Calculated properties

Formula  System  Method  Remark  Migration barrier into a neighboring Ru vacancy [eV]
substitutional Pd on the Ru site in amorphous Ru72B28  site average  RPBE on r2SCAN geometries  not checked against measurements; a learned potential made the glass; sites were chosen for an easy hop of the host's atom  0.51
substitutional Ta on the Ru site in amorphous Ru50Ti50  site average  PBEsol on r2SCAN geometries  not checked against measurements; a learned potential made the glass; only 2 sites gave a value; sites were chosen for an easy hop of the host's atom  0.61
Li on Ru's site in amorphous Ru50Ti50  mean over sites  PBEsol on r2SCAN geometries  not checked against measurements; a learned potential made the glass; only 2 sites gave a value; sites were chosen for an easy hop of the host's atom  0.30